Calculated properties

transition-state theory on optB88-vdW//r²SCAN+rVV10 (no better than guessing on published processes) run on bare Ru(0001) versus amorphous Si3N4 with 4.3 NH2 and 4.3 NH per nm², initial uptake of tricarbonyl(2,3-dimethylbutadiene)ruthenium after the inhibitor butanal (100 Pa; a full layer wherever it stays), precursor at 10 Pa (remark: r2SCAN+rVV10 missed its lab check on sticking probabilities; first steps on ideal surfaces, not a film's selectivity; one patch of a glass that a learned potential made; the slab has a lower form; this approach missed its lab check on selectivity; uptake on Ru(0001) may be too high) finished: log10 of the uptake rate on Ru(0001) over that on Si3N4 (150 °C) = 0.4, log10 of the uptake rate on Ru(0001) over that on Si3N4 (250 °C) = -0.2